Simulation summary

| crystal | space group | theory | bulk modulus [GPa] |
|---|---|---|---|
| triclinic CaMgMo2N6 | P1, No. 1 | PET-OMAD-S (machine-learned potential) | 91 |